DFT results

| formula | space group | case | functional | remark | ¹³⁹La isotropic hyperfine coupling constant [MHz] | ¹³⁹La dipolar hyperfine term A_dip (A∥ = A_iso + 2A_dip) [MHz] |
|---|---|---|---|---|---|---|
| hexagonal La2O3 | P-3m1, trigonal | pair made of a germanium-for-lanthanum substitution and a native oxygen interstitial (Ge_La–O_i), charge 0, spin 1/2, about C1 symmetry, nucleus: La with 7 O at 2.36 to 2.72 Å, 2.49 Å from the atom with the most spin | DD-PBE0 on HSE06 geometries | this charge is never the stable one; the isotropic part lacks core polarization | 68.8 | 27.7 |